Calculated properties

compound, space group, system, method, remark, result
hexagonal La₄MnOSe₆, P6₃mc, "Hf atom occupying a La lattice site (site 1 of 2), 1 in 8", MN15, -, calculated maximum bandgap in the neighbourhood of the Fermi energy 1.866 eV; net spin magnetization integrated over the cell 9 μB; highest spin magnetic moment among all atomic sites 4.344 μB
orthorhombic intermetallic CsKCdPb, Ama2, "Ba atom occupying a K lattice site, 12.5% Ba", DFT-HSE06, -, calculated maximum bandgap in the neighbourhood of the Fermi energy 0.407 eV; calculated highest occupied to lowest unoccupied eigenvalue gap 0.000 eV
(112̄0) rhombohedral intermetallic Ta₄Mo₃ surface, R3m, 4.5 Å film, DFT-r2SCAN, -, γ_surf 2.8 J/m2
monoclinic ordered In₀.₃₇₅Ga₀.₆₂₅As, Pm, "neutral antisite Ga on the In sublattice (site 3 of 3), 32-atom cell", DFT-HSE06, -, calculated maximum bandgap in the neighbourhood of the Fermi energy 0.700 eV; calculated highest occupied to lowest unoccupied eigenvalue gap 0.700 eV
(112̄0) rhombohedral LaTlSeTe surface, R3m, 8.9 Å film, HSE12s+SOC, -, ionization energy 4.8 eV
VSe₂ (vanadium diselenide), -, nanosheet, DFT (LDA), "doubtful: the moment doesn't fit the electron count, so bands are partly filled on this k-mesh", highest spin magnetic moment among all atomic sites 0.685 μB
(112̄0) rhombohedral Pb₄GeTe₅ surface, R3̄m, 4.5 Å film, DFT-HSE06, -, conduction band minimum below the vacuum level 3.5 eV
tetragonal TaC (tantalum monocarbide), I4/mmm, "B atom occupying a C lattice site, under -1.6% of biaxial strain in the (001) plane, 1 in 16", PET-OMAD-S (machine-learned potential), -, ΔE_sub 0.2 eV
B5N4P, I-4m2, "C substituting for N (site 2 of 2), 25% C", DFT-PBEsol, -, density of states N(E) averaged over approximately EF ± 0.4 eV 0.095 states/eV per atom
(112̄0) hexagonal hafnium nickel germanide HfNiGe surface, P6₃mc, 8.1 Å film, DFT-r2SCAN, -, γ_surf 2.3 J/m2
tetragonal yttrium ruthenium silver carbide Y₂RuAgC, P4/mmm, "Ta atom occupying an Y lattice site, 1 in 12", BLYP, -, density of states N(E) averaged over approximately EF ± 0.4 eV 0.461 states/eV per atom
hexagonal intermetallic Y₂Pt₃Cu, P6₃/mmc, "Zr atom occupying an Y lattice site, 1 in 12", DFT-r2SCAN, -, unit cell dimension a 5.483 Å; c lattice constant 8.280 Å; average bond length at the dopant site (16 nearest neighbors) 3.149 Å; ΔV_atom/V_atom -0.579 %
orthorhombic intermetallic Fe₃Ni₃Pt₈In₂, Fmm2, -, DFT (LDA), doubtful: it includes the strain energy of another functional's geometry, heat of formation -0.2 eV per atom
monoclinic LaY₅As₃P₃, Cm, -, DFT-PBEsol, -, heat of formation -1.6 eV per atom
trigonal ordered MoSe₁.₅Te₀.₅, P3m1, "Zr atom occupying a Mo lattice site (next to 3 Se and 3 Te), 1 in 8", rev-vdW-DF2, -, unit cell dimension a 3.394 Å; c lattice constant 13.24 Å; average bond length at the dopant site (6 nearest neighbors) 2.733 Å; ΔV_atom/V_atom 1.805 %
(100) tetragonal calcium nickel germanide CaNiGe surface, P4/nmm, 8.3 Å film, DFT (LDA), -, calculated E_gap 0.0 eV
TaH₂ (tantalum dihydride), -, "(111) surface slab, about 10 Å thick, with N for the outermost H", DFT-HSE06, -, WF 5.1 eV
enargite-type copper selenophosphate, -, "Mo atom occupying a P lattice site, 1 in 4", DFT-PBEsol, -, net spin magnetization integrated over the cell 0.926 μB; highest spin magnetic moment among all atomic sites 0.568 μB
hexagonal intermetallic Ni₆InSn, P6̄m2, -, mBEEF, -, density of states N(E) averaged over approximately EF ± 0.4 eV 1.033 states/eV per atom
tetragonal intermetallic TiNb₂Ga₄, I4/mmm, "neutral vacancy on the Ga sublattice, 28-atom cell, from the pure elements", r2SCAN+SOC, -, defect formation energy 2.6 eV
L12 Fe₃Pt, -, "Ni atom occupying a Pt lattice site, 1 in 8", HISS, "doubtful: the cells may be in different spin or electronic states, so their differences needn't come from the stated change", density of states N(E) averaged over approximately EF ± 0.4 eV 0.184 states/eV per atom; spin polarisation in the vicinity of the Fermi level -14.78 %; net spin magnetization integrated over the cell 77 μB; highest spin magnetic moment among all atomic sites 3.259 μB
orthorhombic Y₅SbBi₄, Immm, "neutral vacancy on the Bi sublattice (site 2 of 2), 30-atom cell, from the pure elements", r2SCAN+SOC, doubtful: it includes the strain energy of another functional's geometry, defect formation energy 3.3 eV
trigonal ordered Ga₀.₅Al₁.₅BAs₃, P3m1, "Si atom occupying an As lattice site (site 3 of 6), 1 in 24", DFT-HSE06, -, calculated maximum bandgap in the neighbourhood of the Fermi energy 0.758 eV; calculated highest occupied to lowest unoccupied eigenvalue gap 0.000 eV
hexagonal intermetallic WRh₃, P6₃/mmc, "vanadium atom occupying a W lattice site, 1 in 6", DFT (LDA), -, density of states N(E) averaged over approximately EF ± 0.4 eV 0.720 states/eV per atom
SrInAlTe4, P4/nbm, -, DFT-PBEsol, -, hole eff. mass (directional harmonic avg.) 0.545 m_0; arithmetic mean of the Voigt and Reuss shear moduli 14.79 GPa; Young's modulus E in the Hill approximation 37.10 GPa; elastic stiffness c11 39.53 GPa; elastic stiffness c12 17.14 GPa
BiInSe3, Pnma, "(100) surface, 9.8 Å film", HSE03+SOC, -, conduction band minimum below the vacuum level 5.0 eV
rhombohedral titanium bismuth aluminum oxide TiBiAl₂O₆, R3, "neutral vacancy on the O sublattice (site 2 of 2), 40-atom cell", r2SCAN+D3(BJ), "doubtful: the cells may differ in a second way, such as a distortion that only some of them made, so their differences needn't come from the stated change", density of states N(E) averaged over approximately EF ± 0.4 eV 0.058 states/eV per atom
monoclinic NaLiPdZnO₄, P2/m, -, DFT-PBEsol, -, heat of formation -1.2 eV per atom
(100) tetragonal intermetallic Nb₂Pd surface, I4/mcm, 12.6 Å film, BEEF-vdW, -, WF 4.3 eV
(112̄0) trigonal BaIrGeO₆ surface, P312, 7.7 Å film, DFT-r2SCAN, not the ground state; doubtful, net magnetic moment μ 0.2 Bohr magnetons per atom
(101̄0) hexagonal intermetallic MnCuGa surface, P6₃/mmc, 10.6 Å film, DFT (LDA), -, density of states N(E) averaged over approximately EF ± 0.2 eV 0.714 states/eV per atom; spin polarisation in the vicinity of the Fermi level -46.30 %; highest spin magnetic moment among all atomic sites 3.434 μB
(0001) rhombohedral niobium carbide Nb₃C₂ surface, R3̄c, 10.0 Å film, PBEsol+DMFT, -, largest local d moment surviving at long times in the paramagnet 0.143 μB; max. d-shell μ_inst 1.697 μB; quasi-particle mass in units of the bare band mass 1.110